First-principles data

Crystal & Space group & Case & Functional & Remark & Result \\
\hline
orthorhombic Cd$_{2}$Zn$_{2}$Se$_{3}$Te & Pmm2 & point defect $\mathrm{P_{Se}}$ (site 2 of 2), 1 in 12 & BLYP & doubtful: it includes the strain energy of another functional's geometry & energy of substitution 1.73 eV \\
monoclinic Na$_{2}$ZnGeO$_{4}$ & C2/m & point defect $\mathrm{In_{Zn}}$, 1 in 4 & GGA-PBE & - & a-axis lattice constant 11.02 Å; b lattice parameter 3.082 Å; lattice parameter c 5.405 Å; average bond length at the dopant site (6 nearest neighbors) 2.197 Å; lattice volume change on a per-atom basis 4.528 % \\